Computed values

According to r2SCAN, rhombohedral Ta2Cr2C3 [R-3m, #166] (non-spin-polarized) has a theoretical band gap of 0.0 eV.

At the AFQMC on cohesion (with the RPA's size correction) level, trigonal PbCd2Cl6 [P-31m, #162] shows a cohesive energy by AFQMC of 2.89 eV per atom and a share of the cohesive energy that comes from correlation of 34.2 %.